- Al2CuNiRu(100) surface (I4mm, tetragonal), 4.4 Å slab: r²SCAN surface energy per unit area 2.55 J m-2